Calculated properties

bare β-Mo₂N(001), ordered monolayer of the amine C18H39N (R-NH2 → RNH2*, R = octadecyl), surface density 5.54 molecules per nm², 1 in each cell / rev-vdW-DF2 (remark: r2SCAN+rVV10's magnetism here may be an artefact) / number of gauche defects in the tails 0 per cell / average number of molecule–surface bonds 1 per molecule / N–Mo adsorption bond length (N of the molecule, Mo of the surface) 2.30 Å
(111)-oriented silicon passivated with one hydrogen atom on each topmost atom, ordered monolayer of the alkene C8H7F9 (Si-H* + R-CH=CH2 → Si-CH2CH2R*, R = 1H,1H,2H,2H-perfluorohexyl), surface density 2.23 molecules per nm², 2 in each cell / rev-vdW-DF2 / number of gauche defects in the tails 0 per cell / average number of molecule–surface bonds 1 per molecule / average C(molecule)–Si(surface) bond distance 1.92 Å
(001) face of bare monoclinic ZrO₂, ordered monolayer of the alcohol C10H5F17O (R-OH → RO* + H*, R = 1H,1H,2H,2H-perfluorodecyl, H* on a surface anion), surface density 2.48 molecules per nm², 2 in each cell / rev-vdW-DF2 / number of gauche defects in the tails 0 per cell / average number of molecule–surface bonds 2 per molecule / average O(molecule)–Zr(surface) bond distance 2.19 Å
bare Al(111) surface, ordered monolayer of the alcohol C18H38O (R-OH → RO* + ½ H2, R = octadecyl), surface density 4.15 molecules per nm², 2 in each cell / rev-vdW-DF2 / number of gauche defects in the tails 0 per cell / average number of molecule–surface bonds 1.5 per molecule / average O(molecule)–Al(surface) bond distance 1.87 Å